Calculated properties

Q: What does transition-state theory on rev-vdW-DF2//r2SCAN+rVV10 give for HfCl4 adsorbed on a full inhibitor layer of (dimethylamino)trimethylsilane (bound by SiMe3(NMe2) + H* → SiC3H9* + C2H7N; 3.4 per nm²), less one molecule per cell, on a-InGaZnO4 with an OH site density of 6.9 sites/nm² (cell footprint 1.16 nm²) (remark: not checked against measurements; it binds more strongly between the inhibitors; one patch of a glass that a learned potential made; the slab has a lower form; with estimated vibrations)?
A: The log10(k_des/s⁻¹) for molecular desorption at 150 °C is 12.7.

Q: What does transition-state theory on r2SCAN+rVV10 give for tetrakis(dimethylamido)hafnium adsorbed on a full inhibitor layer of trimethoxy(propyl)silane (bound by Si(nPr)(OMe)3 + H* → SiC5H13O2* + CH4O; 2.3 per nm²) on hydroxylated monoclinic ZrO2(-111), with 4.5 bridging OH per nm² (1.33 nm² cell) (remark: not checked against measurements; with estimated vibrations)?
A: The log10(k_des/s⁻¹) for molecular desorption at 150 °C is 12.4.

Q: What does transition-state theory on ωB97M-V//r2SCAN+rVV10 give for H2 adsorbed on a full inhibitor layer of acetylacetone (enol) (bound by Hacac + OH* → C5H7O2* + H2O; 3.6 per nm²) on a-Al2O3 with an OH site density of 7.2 sites/nm² (cell footprint 1.11 nm²) (remark: r2SCAN+rVV10 missed its lab check on layers' densities and losses; one patch of a glass that a learned potential made; the slab has a lower form)?
A: The log10(k_des/s⁻¹) for molecular desorption at 150 °C is 12.8, the log10(k_des/s⁻¹) for molecular desorption at 250 °C is 13.0, the log10(k_des/s⁻¹) for molecular desorption at 350 °C is 13.0 and the log10(k_des/s⁻¹) for molecular desorption at 450 °C is 13.1.

Q: What does transition-state theory on optB88-vdW//r2SCAN+rVV10 give for (cyclopentadienyl)tris(dimethylamido)hafnium adsorbed on a full inhibitor layer of butylamine (bound by BuNH2 → C4H10N* + ½ H2; 6.1 per nm²), less one molecule per cell, on W (110), bare (cell footprint 1.48 nm²) (remark: not checked against measurements; with estimated vibrations)?
A: The log10(k_des/s⁻¹) for molecular desorption at 150 °C is 9.1, the log10(k_des/s⁻¹) for molecular desorption at 250 °C is 11.0 and the log10(k_des/s⁻¹) for molecular desorption at 350 °C is 12.3.

Q: What does transition-state theory on rev-vdW-DF2//r2SCAN+rVV10 give for tetrakis(dimethylamido)hafnium adsorbed on a full inhibitor layer of aniline (bound by aniline → C6H6N* + ½ H2; 1.9 per nm²) on Ru (0001), bare (cell footprint 1.57 nm²) (remark: not checked against measurements; with estimated vibrations)?
A: The log10(k_des/s⁻¹) for molecular desorption at 150 °C is 12.0.

Task: estimate the transition-state theory on ωB97M-V//r2SCAN+rVV10 result for BCl3 adsorbed on H–Si(110) (every top-layer Si singly H-terminated) (cell footprint 1.25 nm²) (remark: not checked against measurements).
Answer: log10(k_des/s⁻¹) for molecular desorption at 150 °C 12.6

Task: estimate the transition-state theory on rev-vdW-DF2//r2SCAN+rVV10 result for H2O adsorbed on a full inhibitor layer of acetylacetone (enol) (bound by Hacac + OH* → C5H7O2* + H2O; 2.8 per nm²) on Cu2O(100) surface bearing 5.6 bridging OH groups per nm², representing the native oxide of copper (cell footprint 1.43 nm²) (remark: r2SCAN+rVV10 missed its lab check on layers' densities and losses).
Answer: log10(k_des/s⁻¹) for molecular desorption at 150 °C 12.4

Q: What does transition-state theory on r2SCAN+rVV10 give for trichloro(cyclopentadienyl)hafnium adsorbed on a full inhibitor layer of aniline (bound by aniline → C6H6N* + ½ H2; 5.4 per nm²), less one molecule per cell, on bare Cu(111) (1.48 nm² cell) (remark: not checked against measurements; with estimated vibrations)?
A: The log10(k_des/s⁻¹) for molecular desorption at 150 °C is 12.5.

Task: estimate the transition-state theory on optB88-vdW//r2SCAN+rVV10 result for an inhibitor layer of pyridine (bound by pyridine → pyridine*) on a-Ta2O5 with an OH site density of 4.7 sites/nm² (1.27 nm² supercell, coverage of 0.8 molecules/nm²) (remark: r2SCAN+rVV10 missed its lab check on layers' densities and losses; one patch of a glass that a learned potential made; the slab has a lower form).
Answer: log10(k_des/s⁻¹) for molecular desorption at 150 °C -0.5, log10(k_des/s⁻¹) for molecular desorption at 250 °C 2.9, log10(k_des/s⁻¹) for molecular desorption at 350 °C 5.1 and log10(k_des/s⁻¹) for molecular desorption at 450 °C 6.7

Task: estimate the transition-state theory on optB88-vdW//r2SCAN+rVV10 result for HfCl4 adsorbed on a full inhibitor layer of 3-hexyne (bound by hexyne → C6H9* + ½ H2; 2.8 per nm²) on pristine TiN(100) (cell footprint 1.78 nm²) (remark: not checked against measurements; its electronic state is in doubt; with estimated vibrations).
Answer: log10(k_des/s⁻¹) for molecular desorption at 150 °C 11.3, log10(k_des/s⁻¹) for molecular desorption at 250 °C 12.3 and log10(k_des/s⁻¹) for molecular desorption at 350 °C 13.0

Task: estimate the transition-state theory on rev-vdW-DF2//r2SCAN+rVV10 result for HfI4 adsorbed on a full inhibitor layer of (dimethylamino)trimethylsilane (bound by SiMe3(NMe2) + H* → SiC3H9* + C2H7N; 2.5 per nm²) on amorphous HfO2 with 6.7 OH per nm² (1.19 nm² cell) (remark: not checked against measurements; one patch of a glass that a learned potential made; with estimated vibrations).
Answer: log10(k_des/s⁻¹) for molecular desorption at 150 °C 12.3

Q: What does transition-state theory on rev-vdW-DF2//r2SCAN+rVV10 give for H2 adsorbed on methylated amorphous SiO2 (a model of SiOCH), with 2.8 Si-CH3 and 1.4 OH per nm², carrying the product of O-H* + Ru(cymene)(chd) → O-Ru(cymene)(chd·H)* (cell footprint 1.45 nm²) (remark: not checked against measurements; one patch of a glass that a learned potential made; the slab may have a lower form)?
A: The log10(k_des/s⁻¹) for molecular desorption at 250 °C is 13.0, the log10(k_des/s⁻¹) for molecular desorption at 350 °C is 13.0 and the log10(k_des/s⁻¹) for molecular desorption at 450 °C is 12.9.